Ba4PI5 (C2/m) / PBEsol / enthalpy of formation: -1.80 eV/atom
SrAsH (R3m) / PBEsol+D3 / volume: 21.0 Å^3/atom
HfZrCTe (P-6m2) / rSCAN / DOS near EF (about ±0.2 eV): 0.213 states/eV per atom
HfO2 (P42/nmc), +4.5% uniaxial strain along [001] / PBEsol (remark: without LO-TO splitting) / highest phonon wavenumber at q = 0 (without LO–TO splitting): 679 1/cm [measured: unstrained HfO2 (monoclinic, P21/c): highest zone-centre phonon 774 cm⁻¹ (highest Raman-active mode, Raman spectroscopy)]
LiVSe3 (Cm) / BEEF-vdW / bulk elastic modulus: 10 GPa
Ta4CoSi (I422), +1.6% [110] uniaxial strain / PBEsol / DOS near EF (about ±0.2 eV): 0.908 states/eV per atom / energy relative to the unstrained structure: 3.762 meV per atom / uniaxial stress σ (positive in tension): 4.731 GPa
Ti2GaGe3 (Amm2), +1.6% biaxial strain in the (001) plane / HSE06 (remark: doubtful: the k-mesh, or the interpolation on it, may be too coarse) / DOS near EF (about ±0.2 eV): 0.252 states/eV per atom
HfZrTiTe5S (P1) / HSE06+D3(BJ) / volume: 26.1 Å^3/atom
CaLaAuGa (F-43m) / LDA / DOS near EF (about ±0.2 eV): 0.649 states/eV per atom / mean Fermi speed: 4.644 10⁵ m/s
Y2Si3 (Fdd2) / vdW-DF-cx (remark: doubtful: it includes the strain energy of another functional's geometry) / enthalpy of formation: -0.71 eV/atom
VAl (P21/m) / LDA / DOS near EF (about ±0.2 eV): 0.709 states/eV per atom / mean Fermi speed: 2.679 10⁵ m/s
CuPdAg4 (Pmmm) / HSE06 / calculated band-gap energy: 0.00 eV
RbCl3 (R-3m) / HSE06 / volume: 44.5 Å^3/atom
AgInSn2 (P4/mmm), sheared by +2.25% between the [100] and [001] axes / PET-OMat-S (machine-learned potential) (remark: without LO-TO splitting) / highest phonon wavenumber at q = 0 (without LO–TO splitting): 112 1/cm
SrCaSc2As2O2 (Pm) / HSE06 / enthalpy of formation: -2.28 eV/atom
HgHfPd (P4/nmm), on the lattice of MgHfPd / r²SCAN+SOC / DOS near EF (about ±0.2 eV): 0.470 states/eV per atom